Computed values

We ran GFN1-xTB (tight binding) on ordered Sn0.3Ge0.3Si0.4 [Imm2] (under biaxial strain of +0.75% in the (001) plane) and found that its E_strain is 0.756 meV/atom and its average in-plane stress (σxx + σyy)/2 (tensile > 0) is 0.660 GPa. We ran DFT (r2SCAN) on K2PdC2 [P-3m1] (-1.5% biaxial strain in the (10-10) plane) and found that its E_strain is 5.456 meV/atom and its average in-plane stress (σxx + σyy)/2 (tensile > 0) is -2.363 GPa. When YLuCl6 [C2] (+1% uniaxial strain along [100]) is calculated with rev-vdW-DF2, the E_strain is 0.110 meV/atom and the axial stress under uniaxial loading (tensile positive) is 0.073 GPa. When beta′-AgZn [Pm-3m] (-2.25% biaxial strain in the (001) plane) is calculated with DFT (r2SCAN) (remark: doubtful), the E_strain is 2.306 meV/atom. We ran MACE-MPA-0 (machine-learned potential) on HfSnS4 [Cmmm] ((001) plane strained biaxially by -2.4%, remaining dimensions unchanged) and found that its E_strain is 13.25 meV/atom and its average in-plane stress (σxx + σyy)/2 (tensile > 0) is -4.143 GPa. When HfSnSSe3 [P3m1] ((0001) plane strained biaxially by +2%, remaining dimensions unchanged) is calculated with MACE-MPA-0+D3(BJ) (machine-learned potential), the E_strain is 7.650 meV/atom and the average in-plane stress (σxx + σyy)/2 (tensile > 0) is 2.385 GPa. When ordered Mg0.25Zn0.75O [Cm] (shear strain of +3.6% between the [010] and [100] directions) is calculated with rigid-ion Morse (force field), the E_strain is 1.907 meV/atom and the τ_shear is 1.448 GPa. We ran PET-OMat-S+D3(BJ) (machine-learned potential) on ZrCl4 [P2/c] (under biaxial strain of -1.2% in the (001) plane) and found that its E_strain is 0.510 meV/atom and its average in-plane stress (σxx + σyy)/2 (tensile > 0) is -0.266 GPa. We ran DFT (PBE) on ordered GeTe0.5Se0.5 [R3m] (under biaxial strain of -2% in the (0001) plane) and found that its E_strain is 6.183 meV/atom and its average in-plane stress (σxx + σyy)/2 (tensile > 0) is -1.921 GPa. We ran DFT (PBEsol) on HfWO4 [P2_1] (shear strain of +3% between the [100] and [010] directions) and found that its E_strain is 3.576 meV/atom and its τ_shear is 3.531 GPa. When Mg2SnGeO6 [R3] (shear strain of +2.25% between the [0001] and [11-20] directions) is calculated with RPBE+D3 (remark: doubtful: it includes the strain energy of another functional's geometry), the E_strain is 1.218 meV/atom. When ordered Cd0.5Hg0.5Se [P3m1] (under biaxial strain of +0.5% in the (0001) plane) is calculated with Stillinger-Weber (force field), the E_strain is 0.419 meV/atom and the average in-plane stress (σxx + σyy)/2 (tensile > 0) is 0.486 GPa.